Simulation summary

| compound | case | theory | remark | result |
|---|---|---|---|---|
| amorphous Al2O3 with 7.2 OH per nm² | reaction O-H* + MoO2Cl2 → O-MoO2Cl* + HCl at a full inhibitor layer of pinacolborane (bound by HBpin + H* → BC6H12O2* + H2; 2.7 per nm²), less one molecule per cell,, 1.11 nm² cell, gas at 10 Pa | transition-state theory on optB88-vdW//r2SCAN+rVV10 | not checked against measurements; one patch of a glass that a learned potential made; other bonds change too; the slab has a lower form; with estimated vibrations | log10 of the net rate per site in s⁻¹, ignoring competing reactions (250 °C) 3.9; log10 of the net rate per site in s⁻¹, ignoring competing reactions (400 °C) 3.0; log10 of the net rate per site in s⁻¹, ignoring competing reactions (550 °C) 2.3 |
| a-HfO₂ (6.7 OH/nm²) | reaction [C4H9S]* + Hf(NO3)4 → NO3* + [C4H9S]Hf(NO3)3 at a full inhibitor layer of butanethiol (bound by BuSH + OH* → C4H9S* + H2O; 3.3 per nm²), less one molecule per cell,, 1.19 nm² slab cell, gas phase at 10 Pa | transition-state theory on HSE06-D3(BJ)//r2SCAN+rVV10 | not checked against measurements; no saddle was found; one patch of a glass that a learned potential made; the products lie above the transition state; with estimated vibrations | log10 of the net rate per site in s⁻¹, ignoring competing reactions (150 °C) -10.6; log10 of the net rate per site in s⁻¹, ignoring competing reactions (250 °C) -5.1; log10 of the net rate per site in s⁻¹, ignoring competing reactions (350 °C) -3.3 |